Tl₂Se₃ (001) (C2/c, #15), Se termination above Se and Tl and, on the other side, Se termination above Tl / r2SCAN+rVV10 / mean surface energy: 0.30 J/m² / mean tensile surface stress averaged over directions: 0.2 N/m
CoIn₃ (111) (P4₂/mnm, #136), In termination above 2 In and, on the other side, 2 In termination above Co / r²SCAN / mean surface energy: 0.81 J/m² / mean tensile surface stress averaged over directions: 1.8 N/m
AgHgAsS₃ (111) (Cc, #9), S termination above Ag and, on the other side, As termination above AsS / r²SCAN / mean surface energy: 0.36 J/m² / mean tensile surface stress averaged over directions: 0.0 N/m
Li₁₃Sn₅ (10-10) (P-3m1, #164), a half-occupied layer of Li₄Sn₂ termination above Li₄Sn₂ and, on the other side, a half-occupied layer of Li₄Sn₂ termination above Li₅Sn / r²SCAN / mean surface energy: 0.80 J/m² / mean tensile surface stress averaged over directions: 0.1 N/m
WN (100) (Pm-3m, #221), W₂N termination above WN₂ and, on the other side, WN₂ termination above W₂N / r²SCAN / mean surface energy: 2.21 J/m² / mean tensile surface stress averaged over directions: 4.6 N/m
Ni4Sn3Sb (Pmm2), (001) surface, ending in Sn over 2 Ni and Sb and, on the other side, ending in Sn over 2 Ni and Sn / r²SCAN / mean surface energy: 1.25 J/m² / mean tensile surface stress averaged over directions: -0.7 N/m
ZnBe₃O₄ (103) (I-42m, #121), a half-occupied layer of Zn termination above O / r²SCAN / mean surface energy: 1.72 J/m² / empty surface states below conduction bottom: 1.42 eV / mean tensile surface stress averaged over directions: 0.9 N/m
Cu₂HgGeSeS₃ (110) (Cm, #8), a half-occupied layer of Hg termination above Se and, on the other side, a half-occupied layer of Hg termination above S / r²SCAN / mean surface energy: 0.41 J/m² / mean tensile surface stress averaged over directions: -0.1 N/m